monoclinic zirconium dioxide (space group P2_1/c), point defect Ga_{Zr}, charge +1, spin 1, about C1 symmetry, nucleus: O with 3 Zr at 2.03 to 2.18 Å, 2.89 Å from the atom with the most spin
functional: PBEsol on HSE06 geometries
remark: a lower, rearranged state exists
isotropic hyperfine interaction with the oxygen-17 nucleus: -1.56 MHz
uniaxial hyperfine constant b of the oxygen-17 nucleus (A∥ = a + 2b): -3.62 MHz
C_Q(¹⁷O): -1.04 MHz
∫(ρ↑ − ρ↓) dV over the atom's Voronoi cell: 0.045 electrons

InGaZnO4 (IGZO) (space group P2/m), point defect Re_{Ga}, Ga and Zn ordered in rows, charge +2, spin 1, about Cs symmetry, nucleus: Re with 5 O at 1.81 to 2.10 Å, part of the defect and with the most spin
functional: r2SCAN on HSE06 geometries
remark: transition-metal guests' couplings missed their lab check; the orbital term is left out, and may be large
anisotropic ¹⁸⁷Re hyperfine constant b (A∥ = a + 2b): 105 MHz

gas-phase ion-pair formation e⁻ + SiCl2(NHtBu) → SiCl2⁻ + NHtBu⁺ (rearranged) + e⁻
functional: CCSD(T)//ωB97X-D3(BJ)
remark: not checked against measurements
thermodynamic threshold (T = 0 K): 6.43 eV

aqueous peracetic acid with HF oxidizing the Ge-Ge bond of the germanium model cluster Ge(OH)3-GeH3, 3 further explicit waters, etchant at 1 mol/L, its parts already together, multistep oxidation
functional: ωB97M-V/C-PCM//B3LYP-D4
remark: this method missed its lab check
Gibbs free energy of the third intermediate (adduct) relative to the separated reactants at 25 °C: 32.6 kJ mol⁻¹
Gibbs energy of the fourth transition state relative to the separated reactants (Ge-O forms, Ge-Ge breaks, O-O breaks and H transfer, 25 °C): 92.5 kJ/mol
relative Gibbs energy of the post-reaction complex (25 °C, separated reactants as zero): -369.0 kJ mol⁻¹